Calculated properties

## MnFePtNi₉ in #99
GGA-PBE results
magnetization M: 1.0 μB/atom

## TaWMo in #156
GGA-PBE results
D(E) averaged from about 0.2 eV below to about 0.2 eV above E_F: 0.479 states/eV per atom
average Fermi velocity: 7.079 10⁵ m/s

## V3Cr3B8 in Pmm2
GGA-PBE results
a-axis lattice constant: 2.959 Å
b-axis lattice constant: 2.979 Å
c-axis lattice parameter: 13.07 Å

## Mn₂GaSi in #31, spins alternating (100) planes
AM05 results
D(E) averaged from about 0.2 eV below to about 0.2 eV above E_F: 0.845 states/eV per atom
largest single-site spin moment (m_max): 1.757 Bohr magnetons